Simulation summary

DFT-HSE06 predicts that a (10$\bar{1}$0)-oriented Gd$_3$CuSiS$_7$ surface (space group P6$_3$) (terminated by S over S and Gd, from the bulk band edges) has an ionization potential (IP) of 6.24 eV.
r²SCAN with HSE06 band edges gives Li on Ca's site in Ca2MgWO6 (space group P21/c) a zero-phonon line (ZPL) for electron capture at q = 0 of 3.57 eV, a lattice relaxation energy for electron capture by the 0 charge state of 1.42 eV, an average vibrational quantum for electron capture by a centre of charge 0 of 51 meV, a S (Huang–Rhys, lower bound) for e⁻ capture at q = 0 of 27.8, a classical nonradiative multiphonon (NMP) barrier for electron capture in charge state 0 of 0.81 eV and an E$_{em}$ (radiative e⁻ capture, initial charge 0) of 2.15 eV.
r²SCAN with HSE06 band edges predicts that a vacant phosphorus site in chalcopyrite In$_{0.5}$Ga$_{0.5}$P (space group I$\bar{4}$2d) has a (+1/0) CTL above the VBM of 1.31 eV, a (+1/0) CTL below the CBM of 0.66 eV, a (0/-1) CTL above the VBM of 1.34 eV, a (0/-1) CTL below the CBM of 0.62 eV, a (-1/-2) CTL above the VBM of 1.75 eV and a (-1/-2) CTL below the CBM of 0.22 eV.
r²SCAN+rVV10 gives a self-trapped hole in Cd2SnSiAs4 (space group I-4) (remark: no self-trapped carrier was found) an energy gain upon self-trapping of 0.00 eV.
DFT-HSE06 predicts that a configurationally random alloy of CdSeS (74.3% S) (space group F$\bar{4}$3m) has a calculated band gap of 1.94 eV.
DFT-HSE06 predicts that the (10$\bar{1}$1) surface plane of ZnTe (zinc telluride) (space group P6$_4$22) (terminated by a half-occupied layer of Zn over Zn and Te, from the bulk band edges) has an electron affinity (EA) of 3.95 eV. In the lab, ZnTe (F-43m) shows an electron affinity of 3.5 eV (approximate value).
DFT-r2SCAN predicts that the (111) surface of TiFeSb (space group F-43m) (ending in Sb over Fe and, on the other side, ending in Ti over Fe) has an average surface energy of the two slab faces of 1.65 J/m2 and a mean tensile surface stress averaged over in-plane directions of -0.1 N/m.
DFT-r2SCAN gives an isolated Si impurity in La$_5$Ru$_3$Al$_2$ (space group I2$_1$3) (remark: it replaces Al; with a chemical potential of -1.09 eV for the replaced atom) an enthalpy of solution from the pure element of -1.63 eV.